Formula & Symmetry & Case & Method & Remark & Result \\
\hline
6H hexagonal perovskite Ba3SrTa2O9 & - & - & r²SCAN & - & highest polar longitudinal frequency 799 cm-1 \\
BaSrS2 & R-3m & holes & r²SCAN + SOC & - & Seebeck coefficient at 300 K (doping 1e+18 per cm³) 565 μV/K; Seebeck coefficient at 300 K (doping 1e+19 per cm³) 369 μV/K; Seebeck coefficient at 300 K (doping 1e+20 per cm³) 191 μV/K; Seebeck coefficient at 300 K (doping 1e+21 per cm³) 86 μV/K \\
C8H8CoN4O2S2 & No. 14 & - & r²SCAN+rVV10 & - & highest phonon frequency 3219 cm-1; mean phonon frequency 964 cm-1; Debye temperature of the mean phonon frequency 1849 K; widest phonon gap 893 cm-1; zero point energy 179.3 meV/atom; isochoric specific heat at 298 K 0.932 J/(g K) \\
CoSnF6 & No. 148 & temp. 600 K & r²SCAN+U & - & frequency below which heat is carried (50%) 59 cm-1; frequency below which heat is carried (90%) 162 cm-1 \\
LaScS3 & Pnma & at 300 K & r²SCAN & - & lattice thermal conductivity (a) 2.7 W/(m K); lattice thermal conductivity (b) 2.5 W/(m K); lattice thermal conductivity (c) 2.1 W/(m K) \\
ZnAlF5·2H2O & No. 74 & - & r²SCAN & - & volume 9 Å³/atom \\
AuCdSb & No. 216 & - & r²SCAN + SOC & The undoped crystal's own electrons and holes change the coefficient by 10 μV/K or more up to 10²¹ per cm³ at 300 K, up to 10²¹ at 600 K and up to 10²¹ at 900 K, and the second set's often at heavier doping and lower temperature too. Those values hang on the overlap, and on giving electrons and holes the same relaxation time. r2SCAN can close a real gap. HSE06 gives these bands no gap & undoped Seebeck coefficient (300 K) 2 μV/K; undoped Seebeck coefficient (600 K) 2 μV/K; undoped Seebeck coefficient (900 K) 2 μV/K \\
rock-salt CdS & Fm-3m & holes & HSE06 + SOC & - & highest power factor over relaxation time (300 K) 130 ×10¹⁰ W/(m K² s); highest power factor over relaxation time (600 K) 230 ×10¹⁰ W/(m K² s); highest power factor over relaxation time (900 K) 290 ×10¹⁰ W/(m K² s) \\
CdI2-type titanium ditelluride & - & temp. 600 K & r²SCAN+rVV10 & - & cubic forces at classical thermal displacements percent of harmonic 26; four phonon percent of heat carrying phonons scattering 8; tunnelling percent of conductivity 2 \\
YbGa2 & No. 194 & - & r²SCAN & without LO-TO splitting & highest zone-center phonon 213 cm-1 \\
wurtzite copper(I) iodide & No. 186 & - & r²SCAN + SOC & - & undoped carriers of each sign (900 K) 1.1e+15 per cm³ \\
La2MgRhO6 & P21/c & - & r²SCAN & without LO-TO splitting & highest zone-center phonon 675 cm-1 \\